Crystal & Space group & Case & Theory & Result \\
\hline
trigonal Mo$_2$W$_2$SeTe$_7$ & #156 & (0001) plane strained biaxially by -3%, remaining dimensions unchanged & rev-vdW-DF2 & mean in-plane stress, positive in tension -5.688 GPa \\
zinc-blende Si$_{0.5}$Ge$_{0.5}$ & - & applied [110]–[001] shear of +1.12% & AM05 & energy relative to the unstrained cell 0.625 meV/atom; shear stress 0.819 GPa \\